Computed values

clean RuAl(110) slab, Ru atom (bonded to 7 C, and to 2 Al and 2 Ru of the surface) of intact adsorbed Ru(EtCp)2, θ = 1.00 nm⁻² by r2SCAN+rVV10 (remark: partly dissociated, with a bond stretched by over 18%; at best metastable, as a reacted form is lower) -> shortest bond length Ru-C 2.12 Å, longest bond length Ru-C 2.37 Å, shortest bond length Ru-Al (to the surface) 2.61 Å, longest bond length Ru-Al (to the surface) 2.71 Å, shortest bond length Ru-Ru (to the surface) 2.89 Å, longest bond length Ru-Ru (to the surface) 3.04 Å
clean (0001) surface of ruthenium, Ru atom (in C9H9O3Ru; bonded to 7 C) of the adsorbed product of the step Ru(dmbd)(CO)3 → C9H9O3Ru* + H* (Ru(dmbd)(CO)3 dissociates at a C-H bond of one of the diene's methyls; dmbd = 2,3-dimethylbutadiene), θ = 0.99 nm⁻² by r2SCAN+rVV10 (remark: the product may have lower forms) -> shortest bond length Ru-C 1.90 Å, longest bond length Ru-C 2.39 Å, height above the adsorbate-free surface's top heavy atom 4.2 Å
O(2×1)/Mo(110) with threefold-hollow adsorption at θ_O = 0.5, Ru atom (bonded to 7 C) of intact adsorbed tricarbonyl(2,3-dimethylbutadiene)ruthenium, θ = 0.89 nm⁻² by r2SCAN+rVV10 (remark: at best metastable, as a reacted form is lower) -> shortest bond length Ru-C 1.86 Å, longest bond length Ru-C 2.32 Å, height above the adsorbate-free surface's top heavy atom 1.7 Å
clean (111) surface of copper, Ru atom (in C8H8O2Ru; bonded to 6 C, and to 3 Cu of the surface) of reacted tricarbonyl(1,3-cyclohexadiene)ruthenium (split into C8H8O2Ru (on Cu) and CO (on Cu)), θ = 1.14 nm⁻² by r2SCAN+rVV10 (remark: other products may be lower) -> shortest bond length Ru-C 1.90 Å, longest bond length Ru-C 2.31 Å, shortest bond length Ru-Cu (to the surface) 2.59 Å, longest bond length Ru-Cu (to the surface) 2.66 Å, height above the adsorbate-free surface's top heavy atom 2.2 Å
gaseous bis(ethylcyclopentadienyl)ruthenium (Ru(EtCp)2), Ru atom (bonded to 10 C), isolated molecule by r2SCAN+rVV10 -> shortest bond length Ru-C 2.18 Å, longest bond length Ru-C 2.19 Å